| Crystal | Symmetry | Case | Functional | Remark | Result |
|---|---|---|---|---|---|
| barium manganese iron oxide (Ba2MnFeO6) | P4/mmm, No. 123 | - | GGA-PBEsol | - | lattice parameter a 3.887 Å; unit-cell parameter c 7.773 Å; crystallographic density D_x 6.808 g/cm3; average nearest-neighbor distance 2.100 Å |
| AgNO3 | R-3c | - | mBJ | - | reciprocal of the direction-averaged inverse hole effective mass 3.148 m0 |
| chromium bismuth molybdenum antimonide (CrBiMoSb3) | Pm, No. 6 | - | GGA-PBEsol | - | D(E) averaged from about 0.2 eV below to about 0.2 eV above E_F 0.829 states/eV per atom; spin polarization near the Fermi level -22.19 %; maximum atom-resolved spin moment 2.596 μB |
| potassium magnesium antimonide (KMgSb) | P4/nmm, No. 129 | - | AM05 | without LO-TO splitting | top zone-centre optical mode 270 cm^-1 |
| gallium scandium aluminum oxide (Ga2ScAlO6) | R3, No. 146 | ordered R3 structure with 100% unlike-atom pairs | GGA-PBEsol | - | theoretical bandgap energy 3.72 eV |
| Pb2ZrHfO6 | Pmm2 | - | GGA-PBE | - | electron band mass 0.31 m0 |
| Y3Sc2InN6 | P2/m | -0.75% uniaxial strain along [100] | GGA-PBEsol | - | reciprocal of the direction-averaged inverse hole effective mass 0.453 m0; ΔE vs. the undeformed cell 0.706 meV/atom; stress along the uniaxial loading direction (positive for tension) -2.196 GPa |
| Ta2Nb2TiMoN6 | P-6, No. 174 | - | TPSS | doubtful: it includes the strain energy of another functional's geometry | ΔH_f -1.13 eV/atom |